{"compound": "Hf2SnPtS8", "space_group": "P3m1", "method": "optB86b-vdW", "remark": "doubtful: it includes the strain energy of another functional's geometry", "E_f [eV/atom]": -1.14}
{"compound": "trigonal Hg₂Mg₄SeTe₅", "space_group": "P3m1", "system": "-1.6% axial strain in the [112̄0] direction", "method": "evGW@r2SCAN", "calculated band gap Eg [eV]": 0.81}